r2SCAN+U predicts that Ni2FeGaMo2O8 in Pmma has a total magnetic moment per atom of 0.0 μB per atom. r2SCAN+rVV10 predicts that InC2 in P-3 has a total magnetic moment per atom of 0.0 μB per atom. r2SCAN+U predicts that Sr2NiO4 in I4/mmm has a total magnetic moment per atom of 0.0 μB per atom. r2SCAN+rVV10 gives LaCo2As3 in Cmcm (remark: the magnetic order is undecided) a total magnetic moment per atom of 0.3 μB per atom.